amorphous SiO2 with 4.1 OH per nm², C atom (in a molecule with no bond to the surface; bonded to 2 H, C and Si) of intact adsorbed Si(nPr)(OMe)3, coverage 0.69 per nm²; HSE06 ΔSCF on r2SCAN+rVV10 geometries (remark: not checked against measurements; one small patch, and a learned potential made the glass; the surface is metastable, as it has a lower form); core-level C 1s binding-energy shift (relative to C bonded to 2 H, C and Si in gaseous Si(nPr)(OMe)3) -0.26 eV